## [Sb(C4H4O6)(OH)(H2O)2] (solvent: water), square pyramidal, singlet, ligand bound by 1 alcohol O and 1 carboxyl O, protonated at alcohol O and carboxyl O; ligand, in any protonation state: L-tartrate
B3LYP-D4/C-PCM with 12 explicit outer waters results
mean bond length from Sb to the ligand's alcohol O: 2.057 Å
mean bond length from Sb to the ligand's carboxyl O: 2.253 Å
mean bond length from Sb to hydroxide: 2.022 Å
mean bond length from Sb to water: 2.583 Å
number of hydrogen bonds donated to the outer waters: 6
number of hydrogen bonds accepted from the outer waters: 6

## β-ZrF4(-111), reaction Zr(C2H5)* + 3 F* → Zr vacancy + ZrF3(C2H5)(g) at a top Zr atom (originally bonded to 6 F), 1.80 nm² cell
HSE06-D3(BJ)//r2SCAN+rVV10 results
remark: not checked against measurements
desorption energy of the etch product: 2.47 eV

## initially bare Si(111), with adatoms and rest atoms (2×2), after adsorbing 10.4 H per nm², removal of one surface atom as SiH3(g), 1.53 nm² cell
HSE06//r2SCAN+rVV10 results
remark: not checked against measurements; a rebuilt layer, which a real surface needn't reach; an upper bound
removal energy (at the easiest site found, with any ligands taken from the surface): 2.92 eV

## single copper adatom on copper (111) with lead on a quarter of the top-layer lattice sites
r2SCAN+rVV10 results
remark: the added element's arrangement is assumed
energy change on exchange with a surface atom: -0.607 eV

## amorphous In-Ga oxide (In:Ga = 1:5), Ga atom (bonded to 4 O; 3.94 Å from the defect) at interstitial H (charge -1; as H on metal; nearest metals Ga at 1.6 Å, In at 2.5 Å, Ga at 3.0 Å, Ga at 3.2 Å and Ga at 3.5 Å)
HSE06 on r2SCAN geometries results
remark: such values missed their lab check; a learned potential made the glass; usually not the lowest form at this charge; the sign means little, as η is near 1
quadrupole coupling C_Q of ⁷¹Ga: 15.0 MHz

## zinc blende AlN co-doped with 25% Mg and 8.33% Mo on the cation sites, no applied stress, one SQS realization with cell contents Al32Mg12Mo4N48
HSE06 on r2SCAN+rVV10 geometries results
remark: not checked against measurements
highest filled level relative to the wurtzite phase's (aligned at the anions): -0.41 eV
lowest empty level relative to the wurtzite phase's (aligned at the anions): 0.39 eV

## *CH3C(O)2CHC(CH2)O + *O → *CH3C(O)2CHC(CH)O + *OH on Ru(10-15)
rev-vdW-DF2 results
C-H distance in the transition state (breaking bond): 1.56 Å
H-O distance in the transition state (forming bond): 1.13 Å
magnitude of the transition state's imaginary frequency (rigid slab): 1001 cm-1
net Bader charge on the adsorbate in the transition state: -2.29 e
zero-point correction to the forward barrier: -0.18 eV

## PtCaSi (space group P21/c, #14), r2SCAN-relaxed structure, b < a < c
DFT-HSE06 results
mean Fermi velocity: 5.99 ×10⁵ m/s

## HCN adsorbed on Si-terminated IrSi(011) (axes b < a < c)
rev-vdW-DF2 results
zero-point energy change on adsorption: 0.08 eV
net Bader charge on the adsorbate: -0.85 e
work function change on adsorption (one adsorbate per 1.57 nm²): 0.15 eV
highest harmonic wavenumber of the adsorbate: 2911 cm-1

## amorphous In-Ga-Zn oxide (In:Ga:Zn = 4:1:1), O atom (bonded to 2 In, 1 Ga and 1 Zn; 3.52 Å from the defect) at an O vacancy holding one H (charge -1; as H on metal; the missing O was bonded to 3 In and 1 Zn; nearest metals Ga at 1.7 Å, In at 1.7 Å, In at 2.5 Å, In at 2.9 Å and Zn at 3.2 Å)
LAK on r2SCAN geometries results
remark: such values missed their lab check; a learned potential made the glass; metals trap two of the electrons, and in HSE06 such forms are almost never as stable as charge +1
quadrupole coupling C_Q of ¹⁷O: -2.08 MHz

## 2H-MoSe2:V (P63/mmc, 12.5% Mo-site substitution, [V] = 2.0×10²¹ cm⁻³), layered bulk, neutral dopants in a periodic supercell, undoped r2SCAN+rVV10 lattice parameters, without SOC
HSE06 on r2SCAN+rVV10 geometries results
remark: not checked against measurements; its carriers are neither clearly free nor bound
magnetic moment per dopant: 0.96 μB
magnetic moment on V: 1.00 μB
magnetic moment on V's neighbors: -0.23 μB

## isolated neutral Ne–Pb atom pair, lowest-lying state found, taken as positive with the positive pole at Pb
scalar-relativistic r2SCAN results
dipole moment (2 Å apart): -1.63 D
dipole moment (2.2 Å apart): -1.16 D
dipole moment (2.4 Å apart): -0.80 D
dipole moment (2.6 Å apart): -0.54 D
dipole moment (2.8 Å apart): -0.36 D

## O vacancy with added F near the interface of SiO2 on the polar faces of 4H-SiC, 0.9 Å into the a-SiO2 from interface 1, (0001) Si face of 4H-SiC in contact with SiO2
DFT-HSE06 results
remark: one site in one model; this method missed its lab check
isotropic Si-29 hyperfine coupling of the atom with the most spin (charge state 0): -101.7 MHz

## amorphous SiO2 with 4.1 OH per nm², etch step (*O)2SiF2 + HF(g) + H2O(g) → (*O)SiF3 + *OH + H2O(g) (HF breaking the Si-O back bond, with H2O as the proton's relay), at a site where one Si atom starts bonded to F at 1.58, F at 1.58, O at 1.59, O at 1.61 Å, 1.45 nm² cell
ωB97M-V//r2SCAN+rVV10 with a CCSD(T) cluster correction results
remark: not checked against measurements; a better way to the gas may need less; one patch of a glass that a learned potential made; one site of one small amorphous model; the reference surface relaxed to a lower form; the surface is metastable, as it has a lower form
desorption energy of the gaseous product: 0.67 eV

## m-phase HfO2(010) film between TiN(001) contacts with 7.5 added oxygen atoms per square nanometer, O atom (bonded to 3 Hf at 1.99 to 2.23 Å; 2.2 Å from the defect's centre; 3.8 Å into the monoclinic HfO2(010) from the electrode's outer plane) at an O vacancy (1.6 Å into the monoclinic HfO2(010) from the electrode's outer plane) in a stack
LAK ΔSCF on r2SCAN geometries results
remark: atoms' shifts narrowly missed their lab check; one small model of the interface; a lower structure may be missing; the oxide's binding energies are probably too high
core-level O 1s binding energy (from the Fermi level, calibrated to one measured line): 531.00 eV

## further O atom added to Mo(110) with an existing O coverage of 4.6 atoms nm⁻², 1.75 nm² of surface per periodic cell
rev-vdW-DF2 results
shortest bond from adsorbate O to surface Mo: 2.03 Å

## gaseous MoClBr3, name: tribromochloromolybdenum
ωB97X-D3(BJ) results
zero-point energy: 0.110 eV
lowest harmonic wavenumber: 63 cm-1
highest harmonic wavenumber: 445 cm-1

## (Zn, Ti)-codoped w-AlN with Zn on 4.17% and Ti on 4.17% of cation sites, no applied stress, one SQS realization with cell contents Al44Zn2Ti2N48
DFT-r2SCAN results
remark: not checked against measurements
lattice constant a: 3.123 Å
lattice constant c: 4.992 Å

## a-In–Ga–Zn–O with cation ratio In:Ga:Zn = 1:3:6, O atom (neighbours Ga at 1.87 Å (which has 4 O), Ga at 1.90 Å (4 O), Zn at 2.05 Å (4 O), Zn at 2.19 Å (4 O); H at 2.22 Å; 2.22 Å from the defect) at interstitial H (charge 0; as H on metal; nearest metals Zn at 1.8 Å, Zn at 1.8 Å, Ga at 2.4 Å, Ga at 2.7 Å and Zn at 3.0 Å)
LAK on r2SCAN geometries results
remark: a learned potential made the glass; the structure isn't a minimum in HSE06; this form is never the stable one in HSE06
isotropic ¹⁷O hyperfine coupling: -41.5 MHz
principal ¹⁷O hyperfine value (smallest in size): -29.3 MHz
principal ¹⁷O hyperfine value (middle in size): -29.4 MHz
principal ¹⁷O hyperfine value (largest in size): -65.7 MHz

## bare Ru(0001) versus amorphous Si3N4 with 4.3 NH2 and 4.3 NH per nm², initial uptake of bis(ethylcyclopentadienyl)ruthenium after the inhibitor chlorotrimethylsilane (100 Pa; a layer with a one-molecule gap in each cell wherever it stays), precursor at 10 Pa
transition-state theory on optB88-vdW//r2SCAN+rVV10 (no better than guessing on published processes) results
remark: r2SCAN+rVV10 missed its lab check on sticking probabilities; first steps on ideal surfaces, not a film's selectivity; one patch of a glass that a learned potential made; the slab has a lower form; this approach missed its lab check on selectivity; uptake on Ru(0001) may be too high; uptake on Si3N4 is rough
log10 of the uptake rate on Ru(0001) over that on Si3N4 (150 °C): 20.4
log10 of the uptake rate on Ru(0001) over that on Si3N4 (250 °C): 17.5

## a-In–Ga–Zn–O with cation ratio In:Ga:Zn = 1:1:2, Zn atom (neighbours O at 1.87, 1.96 and 1.99 Å; nearest metal Zn at 2.73 Å; 4.22 Å from the defect) at an O vacancy holding one H (charge 0; as H on metal; the missing O was bonded to 1 Ga and 2 Zn; nearest metals Ga at 1.8 Å, Zn at 2.1 Å, Zn at 2.7 Å, Zn at 2.8 Å and Zn at 3.7 Å)
LAK on r2SCAN geometries results
remark: a learned potential made the glass; it may ionize in a larger cell; this form is never the stable one in HSE06
net s spin on the atom (in its PAW sphere): 0.025 electrons
net p spin on the atom (in its PAW sphere): 0.031 electrons
net d spin on the atom (in its PAW sphere): 0.014 electrons

## gas-phase reaction MoBr3 → MoBr2 + Br
PBE0-D3(BJ) results
remark: not checked against measurements
reaction enthalpy at 298 K: 321.4 kJ/mol
reaction entropy at 298 K and 1 bar: 137 J/(mol K)

## polar orthorhombic (Pca21) ZrO2 with Sc on 6.25% of the cation sites and compensating vacancies on 1.56% of the O sites, (001) film at -1% biaxial strain, one quasi-random Zr30Sc2O63 cell, lowest unconstrained path found for polarization reversal in 32 formula units
r2SCAN+rVV10 results
remark: not checked against measurements; the path passes a structure below both polar states
switching barrier: 28.5 meV per formula unit

## OH-terminated amorphous HfO2 (6.7 OH nm⁻²), reaction [C4H9S]* + HfCp2Me2 → Me* + [C4H9S]Hf(C5H5)2Me (HfCp2Me2 = bis(cyclopentadienyl)dimethylhafnium) at a full inhibitor layer of butanethiol (bound by BuSH + OH* → C4H9S* + H2O; 3.3 per nm²), cell footprint 1.19 nm²
optB88-vdW//r2SCAN+rVV10 results
remark: not checked against measurements; one patch of a glass that a learned potential made; the separated products may be too high
reaction energy (from the separated reactants to the separated products): 0.46 eV